Crystal	Symmetry	System	Functional	Remark	Result
alpha-quartz silicon(IV) oxide	P3221	substitutional carbon impurity at the oxygen site (C_{O}), overall spin moment 1 μB when the defect charge is +1, 2 μB when it is 0, metastable arrangement when it is 0	r2SCAN	one charge is never the lowest (negative U); one vibration describes it poorly; such values missed their lab check	Huang Rhys factor (charge +1, from the geometry of charge 0) 86; effective phonon energy (charge +1, along the +1/0 configuration coordinate) 23 meV; effective phonon energy (charge 0, along the +1/0 configuration coordinate) 16 meV; emission width at 0 K (hole capture at charge 0) 0.53 eV
MoF6 adsorbed on Mo(110) with an F precoverage of 7.1 nm⁻²	-	periodic surface cell of 1.12 square nanometres	rev-vdW-DF2	the layer rearranges into a higher form than its reference, and a lower one may exist; an adsorbed state may be short-lived	shortest bond from adsorbate F to surface Mo 2.10 Å; longest Mo-F bond length within the adsorbate 2.06 Å
InGaZnO4 (amorphous, quench rate = 270 K/ps)	-	In atom (bonded to 6 O; 3.59 Å from the defect) at interstitial H (charge -1; as H on metal; nearest metals Zn at 1.6 Å, In at 1.8 Å, Ga at 2.5 Å, Zn at 3.0 Å and In at 3.2 Å)	LAK on r2SCAN geometries	such values missed their lab check, which had only other elements; a learned potential made the glass; usually not the lowest form at this charge	quadrupole coupling C_Q of ¹¹⁵In -250 MHz
the aqueous half-reaction [Ru(C2H4NO2)(H2O)4]²⁺ + e⁻ ⇌ [Ru(C2H4NO2)(H2O)4]⁺	-	ligand, in any protonation state: glycinate	LC-ωPBE-D3(BJ)/SMD//B3LYP-D4 with no outer waters and a literature proton hydration energy	the same calculation in ωB97M-V/SMD missed its lab check; the method's mean absolute error on like measurements is 0.44 V	standard reduction potential vs SHE 0.24 V
Hf0.5Zr0.5O2 in the polar orthorhombic Pca2_1 phase	-	uniform cation-plane-crossing switching path through Pbcm (oxygen crosses), (001) film, ε_biax = -1%, one quasirandom Hf16Zr16O64 cell	HSE06 on r2SCAN+rVV10 geometries	-	theoretical band gap (at the transition state) 5.69 eV
SbFCl2⁻(g) → SbFCl⁻(g) + Cl(g)	-	-	ωB97M-V//ωB97X-D3(BJ)	not checked against measurements; a ground state's spin is unsure	dissociation energy at 0 K 3.55 eV
a-Al2O3-coated a-SiO2	-	Al atom (bonded to 4 O at 1.72 to 1.88 Å; 3.9 Å from the defect's centre; 4.7 Å into the amorphous Al2O3 from the interface) at interstitial H (charge +1; 5.1 Å into the amorphous Al2O3 from the interface) in a stack	HSE06 ΔSCF	atoms' shifts narrowly missed their lab check; one small model of the interface; includes a wider rearrangement of the stack; the frozen core made Al's shifts 12% off in test molecules	core-level Al 2p binding-energy shift (relative to the same atom without the defect) 0.33 eV
amorphous MoO3 with 4.1 OH per nm² (a model of molybdenum's native oxide)	-	reaction O-H* + Hf(NMe2)4 → O-Hf(NMe2)3* + HNMe2 (Hf(NMe2)4 = tetrakis(dimethylamido)hafnium) at a full inhibitor layer of acetic acid (bound by AcOH + OH* → C2H3O2* + H2O; 4.1 per nm²), less one molecule per cell,, 1.46 nm² cell	r2SCAN+rVV10	not checked against measurements; a structure isn't fully relaxed; from a constrained structure, not a true saddle; its electronic state is in doubt; one patch of a glass that a learned potential made; the reference layer relaxed to a lower form; the true top may be higher	activation barrier (from the adsorbed state) 0.17 eV
6-atom Rh cluster on TiN(111), with a full layer of O in the places of the next N, and H on one O in three	-	lowest-energy isomer identified, without surface reaction	r2SCAN+rVV10	this method missed its lab check; a larger cell may hold a lower, longer shape; rests on an intact structure that is metastable against reacting with the surface; the program warned about an electronic state; an idealized termination	binding energy per atom against isolated adatoms (positive if bound) 1.64 eV; energy to detach one atom as an isolated adatom 2.76 eV; energy per atom relative to the bulk metal 2.39 eV; binding energy per atom against free atoms (positive if bound) 3.39 eV; energy to split into adsorbed clusters of 4 and 2 atoms 3.97 eV; energy to split into adsorbed clusters of 3 and 3 atoms 4.35 eV
Si (elemental silicon)	-	substitutional indium (In_{Si}), charge 0, spin 1/2, about Cs symmetry, nucleus: Si with 4 Si at 2.34 to 2.36 Å, 6.16 Å from the atom with the most spin	HSE06	the cell is far too small for this state; the isotropic part lacks core polarization	principal ²⁹Si hyperfine value (smallest in size) 1.19 MHz; principal ²⁹Si hyperfine value (middle in size) 1.30 MHz; principal ²⁹Si hyperfine value (largest in size) -7.94 MHz
Ca + La system (two neutral atoms in free space)	-	lowest-energy electronic solution found, classical scattering integral over the repulsive part of the pair potential, Ca impact on La at rest, energy as E_lab	scalar-relativistic r2SCAN	not checked against measurements	nuclear stopping cross section (at 129 eV) 216 eV Å²; nuclear stopping cross section (at 387 eV) 388 eV Å²; nuclear stopping cross section (at 1289 eV) 653 eV Å²; nuclear stopping cross section (at 3866 eV) 993 eV Å²
beta-trisilicon tetranitride	P63/m	substitutional tantalum impurity at the silicon site (Ta_{Si}), total spin moment of 0 μB in the +1 charge state and 1 μB in the 0 charge state	r2SCAN + one-dimensional multiphonon theory with HSE06 coupling	other routes probably dominate; such values missed their lab check badly, and real capture can be far faster	direct multiphonon capture cross-section at 300 K (electron capture at charge +1) 8.8e-21 cm²; direct multiphonon capture cross-section at 300 K (hole capture at charge 0) 4.3e-23 cm²
2H-tungsten(IV) selenide	P63/mmc	substitutional germanium impurity at the selenium site (Ge_{Se})	HSE06	-	emission width at 300 K (electron capture at charge 0) 0.31 eV
dangling bond of Ge3≡Ge• type near the Ge(001)/GeO2 interface	-	1.5 Å into the Ge from interface 2, total charge 0, reaction: Ge• + HF → Ge-F + H	HISS	one path at one site in one model; the released atom ends up bonded, not free; more than one step, with one saddle converged; not checked against measurements	reverse barrier 0.71 eV
bimolecular gas-phase abstraction step OH + SiH3CH3 → H2O + SiH2CH3	-	-	PW6B95-D3(BJ) on a saddle from the learned potential OrbMol-v2	not checked against measurements; DFT didn't confirm this saddle	transition-state electronic energy relative to the separated reactants (doublet path) -12.7 kJ/mol
Cd-substituted ZnO in the rocksalt structure (Cd cation-site fraction 50%)	-	zero stress, one Zn24Cd24O48 special quasirandom structure (SQS)	HSE06 on r2SCAN+rVV10 geometries	not checked against measurements; an electronic state is unsure	highest filled level relative to the wurtzite phase's (aligned at the anions) 0.19 eV; lowest empty level relative to the wurtzite phase's (aligned at the anions) 0.02 eV
reaction Al(CH3CH(CH2)CH3)2(Cp)* → Al(CH3CH(CH2)CH3)(Cp)* + CH3CH(CH2)CH3* on Al-terminated θ-CuAl2(001)	-	-	harmonic transition-state theory on RPBE//rev-vdW-DF2	-	log10 of the reaction probability per collision from the gas (300 °C) -12.9
reaction RhF6(g) + 5/2 SiH2Cl2(g) → RhSi(s) + 3/2 SiF4(g) + 5 HCl(g)	-	-	ωB97M-V with measured sublimation enthalpies and rev-vdW-DF2's formation energy of the solid	this method missed its lab check	reaction enthalpy at 298 K -16.35 eV
CH2OH adsorbed on the Ru(10-11) surface	-	-	rev-vdW-DF2	-	net Bader charge on the adsorbate -0.26 e; work function change on adsorption (one adsorbate per 0.93 nm²) -0.51 eV; highest harmonic wavenumber of the adsorbate 3488 cm-1
SiGe:Bi (F-43m, N_Bi = 3.7×10²⁰ cm⁻³, 1.56% of Si sites)	-	ordered alloy supercell, periodic charge-neutral doping, pristine r2SCAN lattice constants, SOC not included	LAK on r2SCAN geometries	the same calculation in HSE06 missed its lab check; the mass is rough, as the band is strongly mixed	optical effective mass of the electrons 0.363 m_e; unscreened plasma energy 1.18 eV
Al0.67Sc0.33N constrained to the flat-layered hexagonal structure and containing 6.25% Be on a cation basis plus compensating V_N on 2.08% of the N sublattice	-	zero stress, one Al29Sc16Be3N47 special quasirandom structure (SQS)	HSE06 on r2SCAN+rVV10 geometries	this method missed its lab check	theoretical band gap (counting any defect levels) 1.72 eV
bare NiSi (010) substrate (Pnma axes, b < a, c)	-	Cl atom (bonded to Si of the surface) of reacted BCl3 (split into BCl2 (on Ni and Si) and Cl (on Si)), at a coverage of 0.89/nm²	RPBE ΔSCF on r2SCAN+rVV10 geometries	its lab check passed, but had no case like this; the thin slab distorts; the surface is metastable, as it has a lower form; other products may be lower	core-level Cl 2p3/2 binding energy (from the Fermi level, calibrated to one measured line) 198.47 eV
H-terminated Si0.5Ge0.5(100)-(2×1) (one H per dimer atom)	-	band of the Si-H stretch of SiH bonded to two Ge and Si (mixed with the Si-H stretch of SiH bonded to three Ge; 2 modes per cell) at the reacting site before the step Si-H* + Hf(NMe2)4 → Si-Hf(NMe2)3* + HNMe2, slab model with a cell area of 1.2 nm²	r2SCAN+rVV10	one random arrangement of the alloy	harmonic wavenumber (intensity-weighted mean) 2160 cm-1; anharmonic wavenumber (Morse estimate) 2079 cm-1; harmonic wavenumber with D in place of H 1554 cm-1
gas-phase dissociative ionization e⁻ + NMe3 → NMe2⁺ + CH3 + 2 e⁻	-	parent molecule: trimethylamine	PBE0-D3(BJ)//ωB97X-D3(BJ)	a ground state's spin is unsure; the ion is taken intact, though it has a lower isomer	thermochemical threshold energy at 0 K 11.85 eV